r²SCAN-D4//ωB97X-D3(BJ) predicts that the gas-phase EI fragmentation HfOCl + e⁻ → [HfCl]⁺ + O + 2e⁻ (remark: not checked against measurements) has a thermochemical threshold at 0 K of 14.72 eV.
r²SCAN-D4//ωB97X-D3(BJ) gives the gas-phase dissociative electron attachment e⁻ + Ta(NtBu)Cl3 → TaCl3⁻ + NtBu (remark: not checked against measurements; a ground state's spin is unsure) a thermochemical threshold at 0 K of 4.85 eV.